DFT results

Compound  System  Functional  Remark  Energy change from the bare film (per HCl taken up, negative if favorable) [eV]
Pca2_1 HfO2 (010) slab in vacuum (6 cation layers)  polar axis along c, 1 HCl adsorbed on each surface per 26 Å² cell  one-shot HSE06 on r²SCAN+rVV10 orbitals and geometries  not checked against measurements; the bare film is only metastable  -1.926